{"compound": "gas-phase dissociative electron attachment e⁻ + HiPr-fmd → (CH3)2CHNCHNH + iPr⁻", "system": "parent molecule: N,N'-diisopropylformamidine", "method": "PBE0-D3(BJ)//ωB97X-D3(BJ)", "remark": "not checked against measurements", "thermochemical threshold energy at 0 K [eV]": 3.70}
{"compound": "bare (100)-oriented silicon surface with asymmetric dimers in a primitive (2×2) pattern", "system": "Cl atom (in AlCl2; bonded to Al; one of 2 alike) of reacted AlMeCl2 (split into AlCl2 (on Si) and CH3 (on Si)), surface concentration Γ = 0.85 nm⁻²", "method": "HSE06 ΔSCF on r2SCAN+rVV10 geometries", "remark": "not checked against measurements; other products may be lower", "core-level Cl 2p3/2 binding-energy shift (relative to Cl bonded to Al in gaseous AlMeCl2) [eV]": -1.33}
{"compound": "SiF3⁺ + NCO + 2e⁻ channel in electron ionization of gas-phase SiF3(NCO)", "method": "CCSD(T)//ωB97X-D3(BJ)", "remark": "not checked against measurements", "thermochemical threshold energy at 0 K [eV]": 14.61}
{"compound": "PH3 on hydroxylated monoclinic HfO2(001) with 7.6 bridging OH per nm²", "system": "0.95 intact molecules per nm²", "method": "RPBE-D3//r2SCAN+rVV10", "remark": "not checked against measurements", "adsorption energy (negative if bound) [eV]": -0.42}
{"compound": "bare TiN(100)", "system": "dicarbonyl(methylcyclopentadienyl)(nitrosyl)molybdenum adsorbed on a full inhibitor layer of acetylacetone (enol) (bound by Hacac → C5H7O2* + ½ H2; 3.4 per nm²), 1.78 nm² cell", "method": "r2SCAN+rVV10", "remark": "its electronic state is in doubt", "shortest distance from the molecule's H to an inhibitor's H [Å]": 2.23, "height of the precursor's Mo above the undisturbed layer's top heavy atom [Å]": 3.4, "net Bader charge of the adsorbed molecule [e]": -0.10}
{"compound": "overlayer of nitrogen adatoms on the ZrSi2(021) slab terminated by Si (bulk axes c < a < b)", "system": "cell cross-section 0.92 nm^2", "method": "rev-vdW-DF2", "remark": "the surface itself rearranges; at best metastable in rev-vdW-DF2; lies above a mixture of thinner and denser layers in rev-vdW-DF2", "work function (15.3 per nm²) [eV]": 4.91, "mean Bader charge per adsorbate (15.3 per nm²) [e]": -2.03}
{"compound": "coherently strained In0.5Ga0.5P on GaAs(001)", "system": "As atom (bonded to 4 Ga at 2.45 to 2.46 Å; 2.1 Å into the GaAs from the interface) in a stack", "method": "HSE06 ΔSCF", "remark": "atoms' shifts narrowly missed their lab check; one small model of the interface; the alloy is an ordered stand-in", "core-level As 3d binding-energy shift (relative to the mean line inside the GaAs) [eV]": 0.00}
{"compound": "gas-phase formation of Pt(NH2NH)Cl(CO)2 and HCl from PtCl2(CO)2 and N2H4 by protonolysis", "method": "ωB97X-D3(BJ)", "Pt-Cl distance (reacting bond in the first reactant) [Å]": 2.28, "Pt-Cl Mayer bond order (reacting bond in the first reactant)": 0.81, "Hirshfeld charge on the Pt in the first reactant [e]": 0.33, "H-N distance (reacting bond in the second reactant) [Å]": 1.02, "H-N Mayer bond order (reacting bond in the second reactant)": 0.99}
{"compound": "amorphous phase of In-Ga-Zn-O with 1:2:1 cation stoichiometry", "system": "Ga atom (bonded to 4 O; 3.14 Å from the defect) at an O vacancy holding one H (charge -1; as H on metal; the missing O was bonded to 1 In, 2 Ga and 1 Zn; nearest metals Zn at 1.8 Å, In at 2.2 Å, Ga at 2.4 Å, Ga at 3.1 Å and Zn at 3.4 Å)", "method": "HSE06 on r2SCAN geometries", "remark": "such values missed their lab check; a learned potential made the glass; it may ionize in a larger cell; metals trap two of the electrons, and in HSE06 such forms are almost never as stable as charge +1; the sign means little, as η is near 1", "quadrupole coupling C_Q of ⁷¹Ga [MHz]": 15.0}
{"compound": "shorted MIM capacitor with a wurtzite AlN(0001) dielectric and Rh(110) electrodes", "system": "8-cation-plane slab, fcc Rh epitaxially strained to the slab, atomically abrupt contacts, no domain walls", "method": "LDA on r2SCAN+rVV10 geometries", "remark": "not checked against measurements", "out-of-plane electric field in the film (negative if it opposes the polarization) [MV/cm]": -5.5}
{"compound": "amorphous Ga2O3", "system": "Ga atom (bonded to 4 O at 1.83 to 1.89 Å), quenched structure 4, no defects", "method": "LAK on r2SCAN geometries", "remark": "such values missed their lab check; a learned potential made the glass; the sign means little, as η is near 1", "quadrupole coupling C_Q of ⁷¹Ga [MHz]": 10.5}
{"compound": "bare α-Al2O3(0001)", "system": "Cl atom (bonded to Al of the surface) of reacted HCl (split into Cl (on Al) and H (on O)), coverage 0.73 per nm²", "method": "r2SCAN ΔSCF on r2SCAN+rVV10 geometries", "remark": "its lab check passed, but had no case like this; other products may be lower", "core-level Cl 2p3/2 binding energy (from the vacuum level of the adsorbate-free surface, calibrated to one measured line) [eV]": 203.65}
{"compound": "the reaction cyclo[C(O)CH2CHCHCHCHCH2CH]* → cyclo[C(O)CH2CHCHCHCHCHCH]* + H* on Cu(111)", "method": "rev-vdW-DF2", "remark": "not checked against measurements", "reaction energy (each species adsorbed separately) [eV]": 0.06}
{"compound": "gaseous Rh(NH2)⁺", "system": "quartet, cation of: amidorhodium", "method": "ωB97X-D3(BJ)", "harmonic wavenumber (mode 1 of 6 in ascending order) [cm-1]": 520, "harmonic wavenumber (mode 2 of 6 in ascending order) [cm-1]": 650, "harmonic wavenumber (mode 3 of 6 in ascending order) [cm-1]": 693, "harmonic wavenumber (mode 4 of 6 in ascending order) [cm-1]": 1574, "harmonic wavenumber (mode 5 of 6 in ascending order) [cm-1]": 3491, "harmonic wavenumber (mode 6 of 6 in ascending order) [cm-1]": 3588}
{"compound": "cyclo[CCHCHCHCH](ads) + O(ads) → cyclo[CCCHCHCH](ads) + OH(ads) on Mo(111)", "method": "rev-vdW-DF2", "remark": "this method missed its lab check", "activation barrier from the separately adsorbed reactants [eV]": 1.03}
{"compound": "gas-phase reaction BF3(py) → BF3 + pyridine", "system": "py: pyridine", "method": "a collision-limit estimate on r2SCAN-D4//PBE0-D3(BJ)", "remark": "not checked against measurements", "log10 of an upper bound on the high-pressure rate constant in s⁻¹ (200 °C)": 6.2, "log10 of an upper bound on the high-pressure rate constant in s⁻¹ (300 °C)": 8.2, "log10 of an upper bound on the high-pressure rate constant in s⁻¹ (400 °C)": 9.5}
{"compound": "the aqueous cleavage of the Si-C bond of SiF3-CH3 (a cluster model of a low-k organosilicate) by OH⁻", "system": "2 further explicit waters, etchant at 1 mol/L, associative path", "method": "LC-ωPBE-D3(BJ)/SMD//B3LYP-D4", "remark": "this method missed its lab check", "Gibbs energy barrier at 25 °C (largest rise from the reactants or any minimum reached first) [kJ/mol]": 140.1, "log10 of the Eyring rate per bond in s⁻¹ (25 °C, 1 mol/L of etchant)": -11.8}
{"compound": "an isolated pair of neutral B and Nb atoms", "system": "lowest electronic state found", "method": "scalar-relativistic r2SCAN", "highest occupied orbital energy (0.4 Å apart) [eV]": -4.29, "highest occupied orbital energy (0.45 Å apart) [eV]": -3.86, "highest occupied orbital energy (0.5 Å apart) [eV]": -3.44, "highest occupied orbital energy (0.6 Å apart) [eV]": -2.92, "highest occupied orbital energy (0.7 Å apart) [eV]": -2.82, "highest occupied orbital energy (0.8 Å apart) [eV]": -2.81}
{"compound": "wurtzite GaN", "system": "Cd_Ga, direction-averaged, q = -1, n_def = 1e20 cm⁻³, carrier-phonon scattering not included", "method": "HSE06 (partly with r2SCAN force constants) + T-matrix and Boltzmann transport", "remark": "the same calculation in r2SCAN missed its lab check on dopants that give free carriers; the defect's scattering is probably a little low", "lattice thermal conductivity at 300 K (free paths limited by boundaries to 20 nm) [W/(m K)]": 17.0, "lattice thermal conductivity at 300 K (free paths limited by boundaries to 100 nm) [W/(m K)]": 37.4, "lattice thermal conductivity at 300 K (free paths limited by boundaries to 1000 nm) [W/(m K)]": 69.2}
{"compound": "c-CeO2(111) (fluorite, Fm-3m, free-standing slab, 5 cation layers)", "system": "after adsorption of 7 H2O per 51 Å² on each of the two surfaces", "method": "r2SCAN on r2SCAN+rVV10 geometries", "remark": "not checked against measurements", "energy relative to the bulk cubic (fluorite, Fm-3m) phase and free H2O at 0 K [meV per cation]": -222.3}
{"compound": "low-density amorphous InGaZnO4 (5.53 g/cm³)", "system": "Ga atom (bonded to 4 O; 3.92 Å from the defect) at an O vacancy holding one H (charge -1; as H on metal; the missing O was bonded to 1 Ga and 3 Zn; nearest metals Zn at 2.0 Å, Ga at 2.2 Å, Zn at 2.5 Å, Zn at 2.5 Å and Zn at 2.7 Å)", "method": "r²SCAN", "remark": "not checked against measurements; a learned potential made the glass; it may ionize in a larger cell; metals trap two of the electrons, and in HSE06 such forms are almost never as stable as charge +1; without the cell's charged background, about 0.2 eV higher per unit of positive charge; with the core hole its sign may differ", "initial-state Ga 1s binding-energy shift (relative to its element's mean in the defect-free film) [eV]": 0.26, "initial-state Ga 1s binding-energy shift (relative to the same atom without the defect) [eV]": 0.13}
{"compound": "hydroxylated hexagonal La2O3(0001), with 10.0 OH per nm²", "system": "etch step *La + *OH + HBr(g) → *La-Br + H2O(g) (HBr turning OH into H2O), 1.20 nm^2 surface supercell", "method": "r2SCAN+rVV10", "remark": "the surface has many forms, and lower ones may exist; the surface is metastable, as it has a lower form", "length of the new La-Br bond in the product [Å]": 3.35}
{"compound": "HF-mediated Si–O bond cleavage of Si(OH)3-OH in water", "system": "no further explicit waters, etchant at 1 mol/L, associative path", "method": "ωB97M-V/SMD//B3LYP-D4", "remark": "this method missed its lab check; the change with temperature is unreliable", "Gibbs energy barrier at 80 °C (largest rise from the reactants or any minimum reached first) [kJ/mol]": 100.9, "log10 of the Eyring rate per bond in s⁻¹ (80 °C, 1 mol/L of etchant)": -2.1}
{"compound": "hydrogen-passivated Ge(100)-2×1 surface with one hydrogen atom on each dimer atom", "system": "etch step (*Ge)2GeF2 + HCl(g) → (*Ge)GeClF2 + *GeH (HCl breaking the Ge-Ge back bond; once the site has reacted with 1 HF), supercell cross-section 1.28 nm²", "method": "r2SCAN+rVV10", "Ge-Cl distance at the transition state (a bond that the reaction forms) [Å]": 2.50, "Ge-H distance at the transition state (a bond that the reaction forms) [Å]": 1.89, "Cl-H distance at the transition state (a bond that the reaction breaks) [Å]": 1.54, "Ge-Ge distance at the transition state (a bond that the reaction breaks) [Å]": 2.85, "lower bound on the transition state's imaginary frequency [cm-1]": 770}